First-principles data

orthorhombic CoTe2 [Pnnm], neutral Te vacancy defect (VTe), supercell of 24 atoms, under tellurium-rich conditions by PBE (remark: doubtful: it includes the strain energy of another functional's geometry) -> formation energy 1.03 eV
trigonal LaO6Y3 [P3m1], neutral Y vacancy defect (VY) (site 2 of 3), 30-atom supercell by r2SCAN -> mean outward shift of the defect site's first shell of neighbours 0.195 Å, largest shift of a host atom 0.621 Å
orthorhombic AgCoV (100) surface [Imm2], film thickness 7.4 Å by PBE (remark: doubtful) -> density of states within about 0.2 eV of the Fermi level 1.111 states/eV per atom
trigonal SiTe2 [P-3m1], nanosheet, layer count 3 by PBE+D3(BJ) -> density of states within about 0.2 eV of the Fermi level 0.472 states/eV per atom
monoclinic Br2CsGeI [Pm], neutral Br-on-I antisite defect (BrI), 30-atom supercell by PBEsol -> mean outward shift of the defect site's first shell of neighbours -0.086 Å, largest shift of a host atom 0.136 Å
Al4PAs2Sb [Pmm2], neutral P-on-Sb antisite, 32-atom cell by HSE06@PBE -> theoretical widest gap near the Fermi level 1.583 eV, theoretical gap between filled and empty levels 1.583 eV
wurtzite InN (10-10) surface [P6_3mc], film thickness 12.4 Å by HSEsol -> electron affinity 4.92 eV [expt.: InN (P63mc): electron affinity 5.8 eV (approximate value)]
tetragonal Pt2Si (101) surface, film thickness 9.8 Å by PBEsol -> density of states within about 0.2 eV of the Fermi level 0.281 states/eV per atom
orthorhombic CdSb (001) surface [Pbca], film thickness 17.1 Å by PBEsol -> mean distance to the nearest neighbour 2.787 Å, distance between the film's outermost nuclei 14.97 Å, shortest distance between two atoms 2.749 Å
rhombohedral Al2BiLuO6 [R3] by PBE -> formation energy -2.64 eV per atom
rhombohedral CGa2S [R3m] by PBEsol -> lattice constant a 3.504 Å, lattice constant c 18.35 Å
monoclinic ordered In0.2Al0.8P [Cm], neutral Al vacancy defect (VAl) (site 2 of 4), 30-atom supercell by PBE (remark: doubtful: the moment doesn't fit the electron count, so bands are partly filled on this k-mesh) -> net spin moment of the cell 1.379 μB, largest spin moment on one atom 0.201 μB
Si2Ti, (001) thin film, thickness ≈ 11 Å, Zr substituted for the outermost Ti by PBEsol -> work function 3.37 eV
CuPt-ordered GaAs0.5Sb0.5 (11-20) surface, film thickness 6.4 Å by LDA (remark: doubtful: it includes the strain energy of another functional's geometry) -> surface energy 0.71 J/m²
monoclinic CdH4MgO4 [C2/m] by HSE06@PBE -> theoretical smallest direct gap 4.746 eV
PbFCl-type BaClF by PBE (remark: doubtful) -> hole mass (harmonic mean over directions) 1.679 m_e